Computed values

## otherwise uncovered (11-20) surface of GaN, reaction H2O(g) + C2H5* → OH* + C2H6(g) (exchange with a surface group; the molecule's H atom bonds to the surface group's C atom, and the rest of the molecule stays on the surface) at a surface Ga atom, neighbouring N atom carrying H, lateral cell area 1.14 nm²
rev-vdW-DF2//r2SCAN+rVV10 results
remark: not checked against measurements; the path ends above the lowest product, and the step's own rise may be far lower
overall energy barrier including desorption (largest rise from any state to a later one): 1.32 eV

## ScF3(100) at its fivefold site, ligand transfer F* + Hacac → acac* + HF, which hands acac to a top Sc atom (originally bonded to 5 F), 1.62 nm² cell
HSE06-D3(BJ)//r2SCAN+rVV10 results
remark: r2SCAN+rVV10 missed its lab check on barriers; a higher saddle may lie on the way; a lower path may exist; a more strongly bound state lies off this path
overall barrier including desorption (largest rise from any state to a later one): 1.06 eV

## outward diffusion of N at the Si/Ti-terminated TiSi(210) surface, axes b < c < a, the most weakly bound atom of an adsorbed layer of 5.1 N atoms/nm² (5 per cell), with the others left on the surface, from its most stable site 2.15 to 4.3 Å deep to that up to 2.15 Å deep
RPBE on rescaled rev-vdW-DF2 geometries results
remark: not checked against measurements
overall electronic energy barrier (w/o ZPVE): 0.97 eV

## fluorinated bixbyite In2O3(111) with 3.4 F/nm², ligand transfer F* + AlCl(CH3)2 → Cl* + AlF(CH3)2, which hands Cl to a top In atom (originally bonded to 3 O and 3 F), simulation cell with a 1.78 nm² cross-section parallel to the surface
ωB97M-V//r2SCAN+rVV10 results
remark: r2SCAN+rVV10 missed its lab check on barriers; a higher saddle may lie on the way; a lower path may exist; a more strongly bound state lies off this path; the reagent may bind far more strongly at the surface's O; the saddle may be that of another motion
overall barrier including desorption (largest rise from any state to a later one): 2.23 eV

## α-quartz SiO2(10-10) with 7.6 vicinal silanols per nm², etch step (*O)2SiF2 + HF(g) + NH3(g) → (*O)SiF3 + *OH + NH3(g) (HF breaking the Si-O back bond, with NH3 as the proton's relay; once the site has reacted with 1 HF), 1.31 nm² cell
HSE06-D3(BJ)//r2SCAN+rVV10 with a CCSD(T) cluster correction results
remark: r2SCAN+rVV10 missed its lab check on barriers; a better way to the gas may need less; a lower path may exist; a proton is already shared or passed in the adsorbed state
overall energy barrier (largest increase from any state to a subsequent one, including desorption): 1.46 eV

## fluorinated monoclinic HfO2(-111), with 18.3 F per nm², ligand transfer F* + SiHCl(CH3)2 → H* + SiFCl(CH3)2, which hands H to a top Hf atom (originally bonded to 5 F and 3 O), 1.31 nm² cell
HSE06-D3(BJ)//r2SCAN+rVV10 results
remark: r2SCAN+rVV10 missed its lab check on barriers; the product has a lower form; the starting site has a lower form; the surface is metastable, as it has a lower form
overall barrier including desorption (largest rise from any state to a later one): 1.48 eV

## β-Si3N4 (0001) surface with NH2 and NH densities of 6.0 and 6.0 nm⁻², respectively, reaction N-H* + HfBr4 → N-HfBr3* + HBr (first ligand exchange), cell cross-section 1.50 nm² parallel to the surface
RPBE//r2SCAN+rVV10 results
remark: r2SCAN+rVV10 missed its lab check on barriers; a lower path may exist; the path ends above the lowest product, and the step's own rise may be far lower
overall energy barrier including desorption (largest rise from any state to a later one): 1.13 eV

## H migration at Mo(100) (toward the bulk), hydrogen at 1.3 atoms per nm², moving from its lowest energy minimum at depths up to 2.15 Å to its lowest at depths of 2.15 to 4.3 Å
RPBE on rescaled rev-vdW-DF2 geometries results
remark: the same calculation in rev-vdW-DF2 missed its lab check
overall electronic energy barrier (w/o ZPVE): 0.35 eV